First-principles data

formula  space group  functional  result
Heusler Cu₂InSc  -  r²SCAN+rVV10  G-modulus 55 GPa; Young's modulus 142 GPa
hexagonal BaMg₃Zn₂  #191  phonons alone in r²SCAN, at 300 K  r2SCAN electron mean free path at 300 K, including any spin-orbit correction 6.1 nm; r2SCAN electron-phonon resistivity at 300 K, SOC-corrected where applicable 43.11 micro-ohm cm
orthorhombic BeCdS₂  #33  DFT (r2SCAN)  formation energy -1.0 eV atom⁻¹
hexagonal GeSrZn  #187  G0W0 from r²SCAN  excited-electron lifetime at 2 eV from one-shot GW 4.3 fs; inelastic mean free path (IMFP) of 2 eV electrons from G₀W₀ 2.72 nm; inelastic mean free path (IMFP) of 5 eV electrons from G₀W₀ 1.3 nm; G0W0 quasiparticle lifetime of holes 2 eV below the Fermi level 2.8 fs; hole IMFP at 2 eV (G0W0) 2.0 nm
rhombohedral GaO₃Y(011̄5) surface  #148  DFT (r2SCAN)  γ_surf 1.1 J/m^2
rhombohedral F₆GaV  #148  hybrid DFT (HSE06)  Λ_50 at 300 K (phonon BTE, HSE06) 12.1 nm; fractional four-phonon scattering rate Γ_4/Γ_tot of heat-carrying phonons at 300 K from the HSE06 Boltzmann transport equation (BTE) 10.8 %
Zr3Pd4Ge4  Immm  DFT (r2SCAN)  atomic volume 17 Å³ per atom
monoclinic Ca₂Li₃O₆Sb  #12  DFT (r2SCAN)  calculated E_g^dir 4.04 eV